| Compound | Space group | Functional | Remark | Result |
|---|---|---|---|---|
| Mg6SeO5 | P31m | HSE | doubtful: it includes the strain energy of another functional's geometry | formation energy per atom -2.5 eV/atom |
| Ta₂TiW₃ | Amm2 | r²SCAN | - | DOS within ~0.2 eV of EF 0.886 states/eV per atom; direction-averaged Drude plasma frequency 6.190 eV; direction-averaged ρλ 7.181 10⁻¹⁶ Ω m² |